B2 CoGa [Pm-3m] (-2.4% uniaxial strain along [110]) was studied in PET-OMAD-S (machine-learned potential), where its energy relative to the unstrained structure equals 1.877 meV per atom and its σ$_{uniaxial}$ (tensile > 0) equals -1.847 GPa.
Within PET-OMAD-S+D3(BJ) (machine-learned potential), AlGa$_5$N$_6$ [Cm] (-3% biaxial strain parallel to (001)) is found to have an energy relative to the unstrained structure of 22.69 meV per atom and an average in-plane stress (σ$_{xx}$ + σ$_{yy}$)/2 (tensile > 0) of -11.43 GPa.
CuAu-I Ga$_{0.5}$Al$_{0.5}$As ((001) plane strained biaxially by +2%, remaining dimensions unchanged) was studied in DFT (LDA), where its energy relative to the unstrained structure equals 8.954 meV per atom and its average in-plane stress (σ$_{xx}$ + σ$_{yy}$)/2 (tensile > 0) equals 3.084 GPa.
Zn$_2$MgO$_3$ [Cm] (under uniaxial strain of -2% in the [010] direction) was studied in MACE-MPA-0 (machine-learned potential), where its energy relative to the unstrained structure equals 1.947 meV per atom and its σ$_{uniaxial}$ (tensile > 0) equals -2.551 GPa.
WRuO$_5$ [I4mm] (strained +2.25% in shear between [100] and [001]) was studied in PET-OMat-S (machine-learned potential), where its energy relative to the unstrained structure equals 0.524 meV per atom and its shear stress equals 0.384 GPa.
Within DFT-PBEsol, GeSi$_2$O$_6$ [C2] (under uniaxial strain of +1.2% in the [001] direction) is found to have an energy relative to the unstrained structure of 0.389 meV per atom and a σ$_{uniaxial}$ (tensile > 0) of 1.070 GPa.
CdCl2 [R-3m] (-1% biaxial strain in the (0001) plane) was studied in PBE+D3(BJ), where its energy relative to the unstrained structure equals 1.032 meV per atom and its average in-plane stress (σ$_{xx}$ + σ$_{yy}$)/2 (tensile > 0) equals -0.664 GPa.
tetragonal barium metatitanate [P4mm] (-1.5% biaxial strain parallel to (100)) was studied in DFT-PBE, where its energy relative to the unstrained structure equals 4.180 meV per atom and its average in-plane stress (σ$_{xx}$ + σ$_{yy}$)/2 (tensile > 0) equals -3.503 GPa.
ordered BaHf$_{0.5}$Ti$_{0.5}$Se$_3$ [P$\bar{3}$m1] (under uniaxial strain of +3% in the [0001] direction) was studied in MACE-MPA-0 (machine-learned potential), where its energy relative to the unstrained structure equals 5.780 meV per atom and its σ$_{uniaxial}$ (tensile > 0) equals 2.204 GPa.
CdZnS2 [P3m1] (-1.2% biaxial strain in the (10-10) plane) was studied in Stillinger-Weber (force field), where its energy relative to the unstrained structure equals 3.071 meV per atom and its average in-plane stress (σ$_{xx}$ + σ$_{yy}$)/2 (tensile > 0) equals -1.896 GPa.
SrNaP [P$\bar{6}$2m] (+1% biaxial strain parallel to (0001)) was studied in RPBE, where its energy relative to the unstrained structure equals 1.037 meV per atom and its average in-plane stress (σ$_{xx}$ + σ$_{yy}$)/2 (tensile > 0) equals 0.738 GPa.
Within PET-OMat-S (machine-learned potential), GaIn$_2$Sb$_3$ [Pm] (+3% axial strain along [001] at fixed cross-section) is found to have an energy relative to the unstrained structure of 6.869 meV per atom and a σ$_{uniaxial}$ (tensile > 0) of 2.106 GPa.